First-principles data

A Se-for-S substitution (Se_S) (3-fold site) in SSb2Te2 in Cm (1/6 substitution) was studied in ωB97X (remark: doubtful), where its calculated widest gap near the Fermi level equals 3.110 eV and its calculated gap between filled and empty levels equals 3.110 eV. Within HSE06 hybrid DFT, Al substituting for Ge (site 4 of 5) in SnGe5Te6 in Cm (1 in 15) is found to have a calculated widest gap near the Fermi level of 0.238 eV and a calculated gap between filled and empty levels of 0.000 eV.